Calculated properties

## AgCa2N [R3m, No. 160]
r²SCAN results
formation energy: -0.7 eV atom⁻¹

## ZnY4S3 [I4/mmm, No. 139]
r²SCAN results
ρ × λ (worst axis): 42.7 ×10⁻¹⁶ Ω m²

## ZnGa11 [P6/mmm]
r²SCAN results
crystal density: 6.45 g/cm³

## AuSb [Fm-3m, No. 225]
r²SCAN results
unscreened Drude ħω_p: 9.95 eV
lowest plasmon excitation energy: 9.60 eV
−ε1/ε2 at 633 nm: 1.3
solar absorptivity of the opaque material: 16 %
visible light transmittance of a 10 nm film: 17 %
mean imaginary part of the interband dielectric function from 800 to 2500 nm: 25